Simulation summary

Formula; Symmetry; Case; Functional; Remark; Result
elementary step Al(CH3CH(CH2)CH3)F* → CH3CH(CH2)CH3* + AlF* over RuAl(110) (Al/Ru-terminated); -; -; RPBE//rev-vdW-DF2; -; ETS − EIS, with the adsorbed reactant as initial state 0.03 eV
ruthenium; P6_3/mmc, hexagonal; H-N pair (interstitial H and interstitial N), 96-site cell, pair separation 4.72 Å, no common host neighbours, H with 6 and N with 6 Ru neighbours; DFT (r2SCAN); not checked against measurements; pair binding energy (positive when binding is favorable) -0.029 eV
the reactant complex of the gas-phase ligand exchange Ti(N(CH3)2)4 + BCl3 → Ti(N(CH3)2)3Cl + BCl2N(CH3)2; -; singlet; PBE0-D3(BJ)//ωB97X-D3(BJ); not checked against measurements; H(298 K) − ΣH(free reactants, 298 K) -147.3 kJ/mol
hydroxylated monoclinic HfO2(-111) surface with terminal and bridging OH densities of 2.3 and 2.3 nm⁻², respectively; -; reaction O-H* + CoCp2 → O-Co(C5H5)* + CpH (first ligand exchange), surface supercell of 1.31 nm²; r²SCAN+rVV10; its electronic state is in doubt; difference in zero-point energy between the separated products and the separated reactants (products minus reactants) -0.03 eV
gas-phase reaction Hf(MeCp)2(CH3)2 + Si(NH2)4 → Hf(MeCp)(CH3)2(NH2) + Si(NH2)3(cyclo[C(CH3)CHCHCHCH]); -; "second reactant: a molecular model of an amino group; surface modeled: silicon nitride"; PW6B95-D3(BJ)//ωB97X-D3(BJ); not checked against measurements; enthalpy change of the reaction at 298 K 166.5 kJ/mol
a-La2Si2O7; -; one Ar atom, energetically preferred site in one glass model, centered 2.63 Å from the nearest atom of the unperturbed network, closest approach Ar–O at 2.80 Å; r²SCAN on r²SCAN+rVV10 geometries; "not checked against measurements; a learned potential made the glass"; gas insertion energy E_ins (w.r.t. the free gas, negative for binding) 0.43 eV
rutile-phase GeO2 (space group P42/mnm) with 6.25% of the Ge atoms replaced by Mo (2.2×10²¹ cm⁻³); -; neutral dopants on a regular lattice, r2SCAN cell of the dopant-free crystal, SOC off; TASK on r²SCAN geometries; "not checked against measurements; one dopant per cell can't show mixed charge states"; no. of free carriers per dopant (host conduction or valence band) 0.00
α-In2Se3-type monolayer In2SSe2 (S-In-Se-In-Se, bottom to top); -; coherent reversal at constant lattice from tetrahedral-bottom, octahedral-top, s = all-atom path length, polar form with tetrahedral site at bottom; r²SCAN+rVV10; not checked against measurements; E(s) − E(0) at s = 4.97 Å 6.8 meV per 5-atom cell